Zn segregated at the Σ9 (114)[1-10] symmetric tilt grain boundary in bcc W, Γ = 1/0.85 atoms/nm²; PBEsol (remark: only its sign in r2SCAN was checked against measurements); change in Griffith work of interfacial separation per solute atom (Rice-Wang, negative if embrittling), solute kept at the site where cleavage finds it -1.41 eV